delafossite silver chromium dioxide (No. 166)
functional: r2SCAN
maximum local magnetic moment: 2.40 Bohr magnetons
μ_0M_s: 0.00 T
energy gain of the FM state over the most stable alternative spin configuration: -13 meV per magnetic atom

manganese(II) niobate (No. 136)
functional: r2SCAN
remark: the magnetic order is undecided
maximum local magnetic moment: 4.06 Bohr magnetons
μ_0M_s: 0.00 T
energy gain of the FM state over the most stable alternative spin configuration: -0.6 meV per magnetic atom

Ba2Co2O5 (No. 31)
functional: r²SCAN+U
maximum local magnetic moment: 2.65 Bohr magnetons
μ_0M_s: 0.00 T
energy gain of the FM state over the most stable alternative spin configuration: -169 meV per magnetic atom

LiNiO4Ta (No. 74)
functional: r²SCAN+U
maximum local magnetic moment: 1.68 Bohr magnetons
μ_0M_s: 0.00 T
energy gain of the FM state over the most stable alternative spin configuration: -5 meV per magnetic atom